Relaxed structures from a DFT study of these cases:
- MoOCl4 adsorbed on Si0.5Ge0.5(100), with OH on each dimer's Si and H on its Ge, on alternate sides of the row
- the reaction O-H* + MoOCl4 → O-MoOCl3* + HCl on Si0.5Ge0.5(100), with OH on each dimer's Si and H on its Ge, on alternate sides of the row
- the reaction Ge-H* + MoOCl4 → Ge-MoOCl3* + HCl on Si0.5Ge0.5(100), with OH on each dimer's Si and H on its Ge, on alternate sides of the row
- the reaction Ge-H* + MoOCl4 → Ge-Cl* + MoHOCl3 on Si0.5Ge0.5(100), with OH on each dimer's Si and H on its Ge, on alternate sides of the row
- the reaction MoOCl4 → MoOCl3* + Cl* (opening one of the surface's Si-Ge bonds) on Si0.5Ge0.5(100), with OH on each dimer's Si and H on its Ge, on alternate sides of the row
- the reaction Ge-H* + MoOCl4 → Ge-(MoOCl4·H)* on Si0.5Ge0.5(100), with OH on each dimer's Si and H on its Ge, on alternate sides of the row

They can include metastable forms and reference structures, such as a clean host or a free molecule. Learned potentials proposed many of the starting structures, and made any amorphous part.

A slab (Ge28H24O4Si28), relaxed in r2SCAN+rVV10 with the first 32 atoms held:
84
Lattice="11.0667 0 0 0 11.0667 0 0 0 30" pbc="T T F"
H 3.598 0.842 6.015
H 9.121 0.841 6.006
H 4.704 1.916 6.021
H 10.257 1.954 6.036
H 0.807 3.582 6.037
H 6.372 3.599 6.017
H 1.93 4.685 6.029
H 7.483 4.721 6.046
H 9.133 6.326 6.044
H 3.584 6.371 6
H 4.724 7.488 6.036
H 10.237 7.505 6.044
H 0.831 9.102 6.049
H 6.342 9.119 6.042
H 1.928 10.234 6.017
H 7.467 10.225 6.018
Ge 2.767 0 6.959
Ge 8.3 0 6.959
Si 0 2.767 6.959
Ge 5.533 2.767 6.959
Ge 2.767 5.533 6.959
Si 8.3 5.533 6.959
Si 0 8.3 6.959
Si 5.533 8.3 6.959
Si 1.383 1.383 8.343
Ge 6.917 1.383 8.343
Si 4.15 4.15 8.343
Ge 9.683 4.15 8.343
Si 1.383 6.917 8.343
Si 6.917 6.917 8.343
Ge 4.15 9.683 8.343
Ge 9.683 9.683 8.343
Si 2.723 2.808 9.674
Si 0.047 5.516 9.703
Ge 5.538 5.529 9.722
Ge 2.755 8.276 9.741
Si 8.257 8.305 9.688
Si 5.547 11.05 9.715
Ge 0 0.043 9.761
Ge 8.334 2.739 9.787
Ge 4.115 1.388 10.988
Ge 9.661 6.903 10.99
Si 1.364 4.13 11.13
Si 6.938 4.159 11.066
Si 1.398 9.698 11.059
Si 9.717 1.397 11.227
Ge 4.164 6.915 11.217
Ge 6.906 9.67 11.165
Ge 5.537 2.771 12.376
Si 8.285 5.54 12.366
Ge 11.052 8.324 12.37
Si 2.771 11.055 12.361
Si 0.034 2.768 12.574
Ge 2.726 5.49 12.607
Si 5.538 8.307 12.63
Ge 8.339 11.062 12.631
Si 1.443 1.284 13.816
Si 6.985 6.847 13.84
Si 4.09 9.768 13.838
Ge 6.834 1.428 13.946
Ge 9.646 4.24 13.866
Ge 1.292 6.979 13.93
Si 9.767 9.611 13.914
Ge 4.224 4.09 13.95
Si 4.988 0.457 15.128
Ge 3.251 2.176 15.126
Si 6.067 5.093 15.125
Ge 8.785 7.79 15.124
Ge 2.268 8.876 15.114
Si 0.494 10.586 15.082
Ge 7.778 3.325 15.157
Si 10.521 6.07 15.157
H 2.829 2.512 16.574
H 8.179 2.991 16.604
O 5.716 5.667 16.643
H 8.363 8.161 16.554
H 2.661 8.538 16.562
O 0.009 11 16.614
O 5.281 0.091 16.719
O 10.817 5.734 16.752
H 0.474 5.132 16.948
H 5.927 10.469 16.899
H 0.694 0.229 17.219
H 5.49 5.018 17.314

A slab (Cl3Ge28H23MoO5Si28, net moment 1 μB), relaxed in r2SCAN+rVV10 with the first 32 atoms held:
88
Lattice="11.0667 0 0 0 11.0667 0 0 0 30" pbc="T T F"
H 3.598 0.842 6.015
H 9.121 0.841 6.006
H 4.704 1.916 6.021
H 10.257 1.954 6.036
H 0.807 3.582 6.037
H 6.372 3.599 6.017
H 1.93 4.685 6.029
H 7.483 4.721 6.046
H 9.133 6.326 6.044
H 3.584 6.371 6
H 4.724 7.488 6.036
H 10.237 7.505 6.044
H 0.831 9.102 6.049
H 6.342 9.119 6.042
H 1.928 10.234 6.017
H 7.467 10.225 6.018
Ge 2.767 0 6.959
Ge 8.3 0 6.959
Si 0 2.767 6.959
Ge 5.533 2.767 6.959
Ge 2.767 5.533 6.959
Si 8.3 5.533 6.959
Si 0 8.3 6.959
Si 5.533 8.3 6.959
Si 1.383 1.383 8.343
Ge 6.917 1.383 8.343
Si 4.15 4.15 8.343
Ge 9.683 4.15 8.343
Si 1.383 6.917 8.343
Si 6.917 6.917 8.343
Ge 4.15 9.683 8.343
Ge 9.683 9.683 8.343
Si 2.725 2.804 9.682
Si 0.05 5.511 9.714
Ge 5.536 5.531 9.728
Si 8.259 8.302 9.693
Si 5.542 11.052 9.729
Ge 0 0.045 9.77
Ge 8.335 2.744 9.793
Ge 2.75 8.278 9.752
Ge 4.112 1.387 11.005
Ge 9.665 6.899 10.99
Si 1.366 4.121 11.139
Si 6.943 4.164 11.064
Si 1.401 9.704 11.068
Si 9.719 1.41 11.229
Ge 4.155 6.914 11.22
Ge 6.906 9.671 11.164
Ge 5.547 2.778 12.378
Si 8.29 5.541 12.377
Ge 11.06 8.313 12.374
Si 2.757 11.065 12.393
Si 0.038 2.767 12.627
Si 5.533 8.307 12.649
Ge 8.342 0.007 12.652
Ge 2.726 5.472 12.652
Si 6.983 6.849 13.837
Si 4.081 9.763 13.843
Si 1.452 1.295 13.875
Ge 6.83 1.441 13.949
Ge 9.639 4.245 13.891
Ge 1.282 6.967 13.946
Si 9.782 9.618 13.899
Ge 4.234 4.062 13.968
Ge 8.751 7.843 15.131
Si 0.499 10.569 15.14
Si 4.971 0.449 15.171
Ge 3.242 2.19 15.232
Ge 7.756 3.345 15.213
Si 6.058 5.121 15.169
Si 10.458 6.12 15.22
Ge 2.265 8.865 15.16
H 8.312 8.229 16.543
H 8.191 2.975 16.635
O 5.722 5.773 16.632
H 2.683 8.501 16.586
O 5.372 10.927 16.647
O 0.054 10.85 16.688
O 10.699 5.868 16.811
Cl 0.414 2.857 16.943
H 0.115 0.687 17.032
H 0.043 5.035 17.089
H 5.416 5.165 17.319
H 5.423 0.512 17.361
O 2.724 4.86 17.423
Mo 2.72 3.202 17.573
Cl 5.065 2.842 17.903
Cl 2.291 2.102 19.543

A slab (Ge28H24O4Si28), relaxed in r2SCAN+rVV10 with the first 32 atoms held:
84
Lattice="11.0667 0 0 0 11.0667 0 0 0 30" pbc="T T F"
H 3.598 0.842 6.015
H 9.121 0.841 6.006
H 4.704 1.916 6.021
H 10.257 1.954 6.036
H 0.807 3.582 6.037
H 6.372 3.599 6.017
H 1.93 4.685 6.029
H 7.483 4.721 6.046
H 9.133 6.326 6.044
H 3.584 6.371 6
H 4.724 7.488 6.036
H 10.237 7.505 6.044
H 0.831 9.102 6.049
H 6.342 9.119 6.042
H 1.928 10.234 6.017
H 7.467 10.225 6.018
Ge 2.767 0 6.959
Ge 8.3 0 6.959
Si 0 2.767 6.959
Ge 5.533 2.767 6.959
Ge 2.767 5.533 6.959
Si 8.3 5.533 6.959
Si 0 8.3 6.959
Si 5.533 8.3 6.959
Si 1.383 1.383 8.343
Ge 6.917 1.383 8.343
Si 4.15 4.15 8.343
Ge 9.683 4.15 8.343
Si 1.383 6.917 8.343
Si 6.917 6.917 8.343
Ge 4.15 9.683 8.343
Ge 9.683 9.683 8.343
Si 2.722 2.809 9.674
Si 0.046 5.517 9.703
Ge 5.537 5.53 9.721
Ge 2.756 8.276 9.742
Si 8.257 8.304 9.688
Si 5.546 11.05 9.715
Ge 0.002 0.041 9.761
Ge 8.334 2.739 9.787
Ge 4.114 1.388 10.987
Ge 9.662 6.904 10.991
Si 1.364 4.131 11.13
Si 6.938 4.161 11.063
Si 1.4 9.697 11.061
Si 9.719 1.396 11.224
Ge 4.164 6.915 11.218
Ge 6.904 9.668 11.165
Ge 5.532 2.779 12.37
Si 8.282 5.542 12.366
Ge 11.054 8.323 12.373
Si 2.771 11.055 12.363
Si 0.036 2.767 12.571
Ge 2.724 5.493 12.609
Si 5.538 8.305 12.634
Ge 8.342 11.058 12.626
Si 1.447 1.288 13.817
Si 6.988 6.85 13.845
Si 4.083 9.761 13.841
Ge 6.834 1.431 13.925
Ge 9.648 4.239 13.859
Ge 1.289 6.979 13.938
Si 9.768 9.61 13.915
Ge 4.221 4.091 13.951
Si 5.012 0.434 15.112
Ge 3.267 2.167 15.123
Ge 7.775 3.325 15.144
Si 6.065 5.095 15.123
Ge 8.786 7.793 15.132
Ge 2.261 8.879 15.124
Si 0.49 10.595 15.081
Si 10.513 6.067 15.158
H 2.838 2.502 16.571
H 8.167 2.977 16.595
O 5.725 5.655 16.646
H 8.365 8.159 16.56
H 2.658 8.541 16.57
O 5.382 10.985 16.645
O 11.065 11.027 16.608
O 10.801 5.712 16.751
H 0.4 5.044 16.936
H 6.088 0.386 17.099
H 0.679 0.287 17.202
H 5.466 5.008 17.307

A slab (Ge28H24O4Si28), relaxed in r2SCAN+rVV10 with the first 32 atoms held:
84
Lattice="11.0667 0 0 0 11.0667 0 0 0 30" pbc="T T F"
H 3.598 0.842 6.015
H 9.121 0.841 6.006
H 4.704 1.916 6.021
H 10.257 1.954 6.036
H 0.807 3.582 6.037
H 6.372 3.599 6.017
H 1.93 4.685 6.029
H 7.483 4.721 6.046
H 9.133 6.326 6.044
H 3.584 6.371 6
H 4.724 7.488 6.036
H 10.237 7.505 6.044
H 0.831 9.102 6.049
H 6.342 9.119 6.042
H 1.928 10.234 6.017
H 7.467 10.225 6.018
Ge 2.767 0 6.959
Ge 8.3 0 6.959
Si 0 2.767 6.959
Ge 5.533 2.767 6.959
Ge 2.767 5.533 6.959
Si 8.3 5.533 6.959
Si 0 8.3 6.959
Si 5.533 8.3 6.959
Si 1.383 1.383 8.343
Ge 6.917 1.383 8.343
Si 4.15 4.15 8.343
Ge 9.683 4.15 8.343
Si 1.383 6.917 8.343
Si 6.917 6.917 8.343
Ge 4.15 9.683 8.343
Ge 9.683 9.683 8.343
Si 2.722 2.809 9.674
Si 0.046 5.517 9.702
Ge 5.537 5.531 9.721
Ge 2.756 8.276 9.742
Si 8.257 8.304 9.689
Si 5.547 11.05 9.715
Ge 0.002 0.041 9.761
Ge 8.334 2.738 9.787
Ge 4.114 1.387 10.987
Ge 9.662 6.904 10.991
Si 1.364 4.132 11.128
Si 6.938 4.161 11.064
Si 1.4 9.697 11.061
Si 9.718 1.395 11.224
Ge 4.165 6.916 11.219
Ge 6.903 9.668 11.165
Ge 5.532 2.778 12.37
Si 8.282 5.543 12.366
Ge 11.054 8.323 12.374
Si 2.773 11.054 12.363
Si 0.036 2.767 12.569
Ge 2.724 5.494 12.607
Si 5.537 8.306 12.636
Ge 8.342 11.057 12.627
Si 1.446 1.288 13.814
Si 6.989 6.849 13.846
Si 4.085 9.764 13.844
Ge 6.835 1.431 13.927
Ge 4.219 4.091 13.949
Ge 9.647 4.239 13.857
Ge 1.291 6.98 13.937
Si 9.768 9.609 13.917
Si 5.011 0.441 15.118
Ge 3.263 2.168 15.121
Ge 7.774 3.327 15.145
Si 6.062 5.095 15.121
Ge 8.789 7.79 15.135
Ge 2.261 8.882 15.124
Si 0.49 10.597 15.079
Si 10.518 6.062 15.158
H 2.835 2.504 16.57
H 8.164 2.984 16.599
O 5.718 5.654 16.644
H 8.364 8.16 16.561
H 2.656 8.546 16.572
O 11.064 11.032 16.605
O 10.815 5.693 16.746
O 5.374 11.024 16.663
H 0.378 4.988 16.919
H 6.196 0.283 17.037
H 0.671 0.32 17.19
H 5.437 5.01 17.298

A slab (Ge28H24O4Si28), relaxed in r2SCAN+rVV10 with the first 32 atoms held:
84
Lattice="11.0667 0 0 0 11.0667 0 0 0 30" pbc="T T F"
H 3.598 0.842 6.015
H 9.121 0.841 6.005
H 4.704 1.916 6.021
H 10.257 1.954 6.036
H 0.807 3.582 6.037
H 6.372 3.599 6.017
H 1.93 4.685 6.029
H 7.483 4.721 6.046
H 9.133 6.326 6.044
H 3.584 6.371 6
H 4.724 7.489 6.036
H 10.237 7.505 6.044
H 0.831 9.102 6.049
H 6.342 9.119 6.042
H 1.928 10.234 6.017
H 7.467 10.225 6.018
Ge 2.767 0 6.959
Ge 8.3 0 6.959
Si 0 2.767 6.959
Ge 5.533 2.767 6.959
Ge 2.767 5.533 6.959
Si 8.3 5.533 6.959
Si 0 8.3 6.959
Si 5.533 8.3 6.959
Si 1.383 1.383 8.343
Ge 6.917 1.383 8.343
Si 4.15 4.15 8.343
Ge 9.683 4.15 8.343
Si 1.383 6.917 8.343
Si 6.917 6.917 8.343
Ge 4.15 9.683 8.343
Ge 9.683 9.683 8.343
Si 2.723 2.808 9.675
Si 0.048 5.515 9.703
Ge 5.537 5.53 9.721
Ge 2.755 8.277 9.74
Si 8.257 8.305 9.688
Si 5.546 11.05 9.715
Ge 0.001 0.042 9.76
Ge 8.334 2.739 9.786
Ge 4.115 1.388 10.99
Ge 9.663 6.903 10.989
Si 1.365 4.129 11.132
Si 6.938 4.159 11.064
Si 1.399 9.698 11.059
Si 9.718 1.396 11.224
Ge 4.163 6.916 11.216
Ge 6.905 9.67 11.166
Ge 5.534 2.779 12.375
Si 8.28 5.543 12.363
Ge 11.055 8.324 12.371
Si 2.766 11.058 12.362
Si 0.036 2.762 12.574
Ge 2.731 5.489 12.609
Si 5.537 8.304 12.631
Ge 8.343 11.061 12.629
Si 1.45 1.289 13.827
Si 6.982 6.844 13.843
Si 4.084 9.765 13.834
Ge 6.827 1.425 13.935
Ge 9.65 4.244 13.853
Ge 1.299 6.981 13.93
Si 9.776 9.615 13.915
Ge 4.221 4.087 13.959
Si 4.992 0.438 15.121
Ge 3.256 2.178 15.142
Ge 7.783 3.323 15.141
Si 6.071 5.076 15.133
Si 10.539 6.063 15.146
Ge 8.792 7.787 15.112
Ge 2.271 8.872 15.126
Si 0.514 10.582 15.094
H 8.375 8.146 16.548
H 2.832 2.516 16.581
H 8.181 2.987 16.596
H 2.67 8.53 16.571
O 5.354 10.932 16.635
O 5.793 5.446 16.725
O 11.011 5.673 16.686
O 0.209 10.95 16.683
H 10.655 0.596 16.855
H 5.16 6.147 16.907
H 5.637 0.507 17.291
H 10.317 5.501 17.328

A slab (ClGe28H23O4Si28), relaxed in r2SCAN+rVV10 with the first 32 atoms held:
84
Lattice="11.0667 0 0 0 11.0667 0 0 0 30" pbc="T T F"
H 3.598 0.842 6.015
H 9.121 0.841 6.005
H 4.704 1.916 6.021
H 10.257 1.954 6.036
H 0.807 3.582 6.037
H 6.372 3.599 6.017
H 1.93 4.685 6.029
H 7.483 4.721 6.046
H 9.133 6.326 6.044
H 3.584 6.371 6
H 4.724 7.489 6.036
H 10.237 7.505 6.044
H 0.831 9.102 6.049
H 6.342 9.119 6.042
H 1.928 10.234 6.017
H 7.467 10.225 6.018
Ge 2.767 0 6.959
Ge 8.3 0 6.959
Si 0 2.767 6.959
Ge 5.533 2.767 6.959
Ge 2.767 5.533 6.959
Si 8.3 5.533 6.959
Si 0 8.3 6.959
Si 5.533 8.3 6.959
Si 1.383 1.383 8.343
Ge 6.917 1.383 8.343
Si 4.15 4.15 8.343
Ge 9.683 4.15 8.343
Si 1.383 6.917 8.343
Si 6.917 6.917 8.343
Ge 4.15 9.683 8.343
Ge 9.683 9.683 8.343
Si 2.727 2.809 9.674
Si 0.048 5.516 9.703
Ge 5.53 5.534 9.722
Ge 2.754 8.276 9.744
Si 8.257 8.304 9.685
Si 5.546 11.052 9.716
Ge 0.005 0.036 9.761
Ge 8.334 2.738 9.786
Ge 4.114 1.386 10.994
Ge 9.668 6.911 10.988
Si 1.376 4.136 11.127
Si 6.933 4.162 11.057
Si 1.4 9.694 11.069
Si 9.72 1.391 11.217
Ge 4.158 6.917 11.226
Ge 6.898 9.662 11.16
Si 8.265 5.558 12.349
Ge 5.528 2.792 12.379
Ge 11.058 8.318 12.389
Si 2.767 11.057 12.372
Si 0.055 2.754 12.549
Ge 2.723 5.497 12.628
Si 5.526 8.313 12.639
Ge 8.352 11.037 12.613
Si 1.451 1.292 13.829
Ge 9.683 4.256 13.792
Si 6.982 6.863 13.845
Ge 6.817 1.379 13.903
Si 9.772 9.607 13.926
Si 4.07 9.765 13.856
Ge 4.21 4.089 13.976
Ge 1.292 6.985 13.967
Ge 7.774 3.333 14.992
Si 4.993 0.435 15.135
Si 6.065 5.103 15.119
Ge 8.792 7.779 15.133
Si 0.491 10.607 15.108
Ge 3.256 2.174 15.155
Si 10.525 6.034 15.159
Ge 2.252 8.89 15.161
H 2.83 2.515 16.591
H 8.36 8.145 16.559
H 2.659 8.552 16.6
O 5.401 10.954 16.64
O 5.838 5.54 16.694
O 10.936 5.534 16.676
O 0.159 11.02 16.675
H 10.588 0.657 16.828
Cl 8.358 2.93 17.139
H 10.325 4.925 17.108
H 5.936 0.464 17.193
H 6.083 4.899 17.369
